DFT results

r2SCAN + spin-orbit coupling predicts that half-Heusler MgPtSb [F-43m] (remark: not checked against measurements) has a Fermi surface area summed over both spins of 24.4 Å⁻², a mean Fermi velocity of 8.83 ×10⁵ m/s and a density of states at the Fermi level of 0.377 states/(eV atom).

ωB97M-V predicts that the gas-phase reaction IrCl3 + H2 → IrHCl2 + HCl (remark: not checked against measurements; oxidative addition wasn't searched) has an activation enthalpy at 298 K (one step, from separated reactants) of 33.1 kJ/mol, a Gibbs energy of activation at 298 K and 1 bar (one step, from separated reactants) of 64 kJ/mol, a Gibbs energy of activation at 500 K and 1 bar (one step, from separated reactants) of 86 kJ/mol, a Gibbs energy of activation at 700 K and 1 bar (one step, from separated reactants) of 108 kJ/mol and an activation entropy at 298 K and 1 bar (one step, from separated reactants) of -104 J/(mol K).

harmonic transition-state theory on RPBE//rev-vdW-DF2 gives the reaction SiH2* → SiH* + H* on Ni/Si-terminated NiSi(010) (axes b < a < c) (remark: the saddle has no imaginary mode on a rigid slab) a log10 of the forward rate constant in s⁻¹ (200 °C) of 11.4, a log10 of the forward rate constant in s⁻¹ (300 °C) of 11.6, a log10 of the forward rate constant in s⁻¹ (400 °C) of 11.8 and a log10 of the backward rate constant in s⁻¹ (300 °C, per site at unit coverages) of 9.9.

HSE06-D3(BJ)//r2SCAN+rVV10 predicts that the reaction Ca* + 2 F* + 2 NH3(g) → Ca vacancy + CaF2(NH3)2(g) at a top Ca atom (originally bonded to 7 F) on (111) CaF2 surface (periodic surface cell, 1.52 nm² in area) (remark: not checked against measurements) has an overall reaction energy per atom removed of 4.62 eV.

r2SCAN+rVV10 predicts that benzotriazole adsorbed on bare anatase TiO2(101) (coverage 0.86 × 10¹⁴ cm⁻², molecular state) has an adsorption energy (negative if bound) of -1.40 eV.

r2SCAN-D4/SMD//B3LYP-D4 gives NH3-facilitated splitting of the B(OH)2-OSi(OH)3 cluster (borosilicate glass model) at its B-O linkage by a water molecule in aqueous medium (1 M etchant, 3 more waters treated explicitly, associative channel) (remark: this method missed its lab check) a Gibbs energy barrier at 25 °C (largest rise from the reactants or any minimum reached first) of 33.9 kJ/mol and a log10 of the Eyring rate per bond in s⁻¹ (25 °C, 1 mol/L of etchant) of 6.9.

a collision-limit estimate on ωB97M-V//PBE0-D3(BJ) gives the gas-phase reaction GaHEt2 → GaEt2 + H (remark: not checked against measurements) a log10 of an upper bound on the high-pressure rate constant in s⁻¹ (200 °C) of -20.7, a log10 of an upper bound on the high-pressure rate constant in s⁻¹ (300 °C) of -14.3 and a log10 of an upper bound on the high-pressure rate constant in s⁻¹ (400 °C) of -9.7.

DFT-LDA gives the 8-formula-unit perovskite SrTiO3 cell containing 2 Gd in place of Sr and 1 vacant Sr site (lowest arrangement found, stress-free, space group Pmm2, pseudocubic axes a ≤ b ≤ c, single domain at 0 K and fixed strain) (remark: the same calculation in r2SCAN+rVV10 missed its lab check; the cell is polar, so this may be a frozen ferroelectric's response; omits the quantum motion that keeps real SrTiO3 non-polar) a permittivity between fields of ±1 MV/cm (along b) of 81.1, a polarization induced by 1 MV/cm (along b) of 7.09 μC/cm² and an energy density stored at 1 MV/cm (along b) of 3.48 J/cm³.

ωB97X-D3(BJ) predicts that gaseous MoO2Br2⁺ (doublet, cation of: dibromodioxomolybdenum) has a zero-point energy of 0.231 eV, a lowest harmonic wavenumber of 97 cm-1 and a highest harmonic wavenumber of 1142 cm-1.

r2SCAN+rVV10 gives the reaction Si3H8(g) + H* → SiH3* + Si2H6(g) (exchange with a surface group; the molecule's Si atom gives one of its own H atoms to the leaving group, and takes the surface's) at a surface Si atom that is rebonded to a step on stepped Si(001)-2x1:H surface, SB steps, rebonded edge structure (slab model with a 4.73 nm² lateral cell) a length of the new Si-Si bond in the product of 2.34 Å and a length of the new Si-H bond in the product of 1.49 Å.

transition-state theory on rev-vdW-DF2//r2SCAN+rVV10 (no better than guessing on published processes) predicts that the initial uptake of HfCl4 after the inhibitor butyl(dimethylamino)dimethylsilane (100 Pa; a layer with a one-molecule gap in each cell wherever it stays) on clean W(110) vs. a-Si3N4 bearing 4.3 NH2/nm² and 4.3 NH/nm² (at 10 Pa precursor) (remark: this method missed its lab check on sticking probabilities; first steps on ideal surfaces, not a film's selectivity; one patch of a glass that a learned potential made; the slab has a lower form; this approach missed its lab check on selectivity; uptake on Si3N4 may be too high; uptake on W(110) is rough) has a log10 of the uptake rate on W(110) over that on Si3N4 (150 °C) of -1.8, a log10 of the uptake rate on W(110) over that on Si3N4 (250 °C) of -2.3 and a log10 of the uptake rate on W(110) over that on Si3N4 (350 °C) of -2.6.

TASK on r2SCAN+rVV10 geometries predicts that 2H-WSe2 (P63/mmc) with As on 2.08% of the Se sites (6.7×10²⁰ cm⁻³) (bulk layered crystal, periodic array of neutral dopants, at the undoped r2SCAN+rVV10 lattice, no spin-orbit coupling) (remark: the same calculation in HSE06 missed its lab check) has a calculated change in the band gap (undoped host with as many holes in jellium) of 0.004 eV.